DFT results

PBEsol gives SrInN in No. 129 a density of 5.91 g/cm³ and a states at Fermi level of 0.18 per eV per atom. PBEsol predicts that ScRu3C in No. 221 has a density of 9.12 g/cm³ and a states at Fermi level of 0.65 per eV per atom. r2SCAN gives BaZrB2O6 in No. 31 a density of 4.22 g/cm³, an energy above competing phases of 92 meV/atom and a cohesive energy of 6.80 eV/atom. r2SCAN gives NaZn(OH)3 in No. 106 a density of 3.05 g/cm³, an energy above competing phases of -7 meV/atom and a cohesive energy of 3.63 eV/atom. r2SCAN predicts that GeBr2 in No. 164 has a density of 4.18 g/cm³, an energy above competing phases of 38 meV/atom and a cohesive energy of 2.73 eV/atom. r²SCAN+rVV10 gives Na2CoAlO4 in No. 10 a density of 4.40 g/cm³, an energy above competing phases of 4 meV/atom and a cohesive energy of 5.03 eV/atom. vdW-DF3-opt2 gives TaSeS in No. 156 a density of 7.97 g/cm³, an energy above competing phases of 33 meV/atom and a states at Fermi level of 0.53 per eV per atom. r²SCAN+rVV10 predicts that GaAlAs2 in No. 115 has a density of 4.53 g/cm³, an energy above competing phases of 2 meV/atom and a cohesive energy of 3.75 eV/atom.